crystal  symmetry  method  imaginary part of the interband dielectric function at 0.5 eV  imaginary part of the interband dielectric function at 0.75 eV  imaginary part of the interband dielectric function at 1 eV  imaginary part of the interband dielectric function at 1.25 eV  imaginary part of the interband dielectric function at 1.5 eV  imaginary part of the interband dielectric function at 2 eV
La4Ir3  I-43d  r2SCAN  49  32  29  29  25  20